First-principles data

Q: What does PBEsol (partly with r2SCAN force constants) + T-matrix and Boltzmann transport give for Mn on C's site in 3C-SiC (F-43m) (charge +2, 3 unpaired electrons, Mn relaxed off the site, like an interstitial beside a vacancy, no free-carrier scattering, 1e20 defects/cm³) (remark: the same calculation in r2SCAN missed its lab check on dopants that give free carriers; leaves out scattering by the defect's spin or reorientation; from a small supercell, whose images affect the defect strongly)?
A: The mean phonon-defect scattering rate from the mass change alone (2 THz) is 0.20 ns⁻¹, the mean phonon-defect scattering rate from the mass change alone (3 THz) is 1.2 ns⁻¹, the mean phonon-defect scattering rate from the mass change alone (4 THz) is 5.5 ns⁻¹, the mean phonon-defect scattering rate from the mass change alone (6 THz) is 77 ns⁻¹, the mean phonon-defect scattering rate from the mass change alone (8 THz) is 93 ns⁻¹ and the mean phonon-defect scattering rate from the mass change alone (12 THz) is 47 ns⁻¹.